CoWO3F2 (Cmcm, orthorhombic)
functional: PBE+U
magnetic moment: 0.0 μB per atom

Fe3Ir3Co8 (Cmmm), -1.5% uniaxial strain along [010]
functional: PBEsol
magnetic moment: 1.4 μB per atom